LiCdPtSn(110) (F4̄3m, cubic), slab thickness = 6.9 Å by r²SCAN → mean distance to the nearest neighbour 2.789 Å, distance between the film's outermost nuclei 5.422 Å, shortest distance between two atoms 2.725 Å
BaAg2SnSe4 (I222), (010) surface, 11.1 Å film by GGA-PBEsol → mean distance to the nearest neighbour 2.620 Å, distance between the film's outermost nuclei 10.59 Å, shortest distance between two atoms 2.508 Å
beta-gallium selenide (P6₃/mmc, hexagonal), 2D form, 4 monolayers by PBE+D3(BJ) → mean distance to the nearest neighbour 2.467 Å, height between the outermost atoms 28.78 Å, mean spacing of the layers 7.982 Å
RhNiAl₂(110) (P4/mmm, tetragonal), slab thickness = 6.2 Å by GGA-PBEsol → mean distance to the nearest neighbour 2.475 Å, distance between the film's outermost nuclei 4.288 Å, shortest distance between two atoms 2.396 Å
HfTiO₄ (hafnium titanate) (C2/m, monoclinic), (100) surface plane, slab thickness = 10.1 Å by GGA-PBEsol → mean distance to the nearest neighbour 1.938 Å, distance between the film's outermost nuclei 8.452 Å, shortest distance between two atoms 1.876 Å
NiPt (P-6m2), (11-20) surface, 6.8 Å film by GGA-PBE → mean distance to the nearest neighbour 2.505 Å, distance between the film's outermost nuclei 5.309 Å, shortest distance between two atoms 2.424 Å
CoPtPdNi(110) (P4mm, tetragonal), slab thickness = 5.6 Å by GGA-PBEsol → mean distance to the nearest neighbour 2.549 Å, distance between the film's outermost nuclei 3.803 Å, shortest distance between two atoms 2.501 Å
BAs (boron arsenide) (Fmm2, orthorhombic), 2D form, 4 monolayers by rVV10 → mean distance to the nearest neighbour 1.968 Å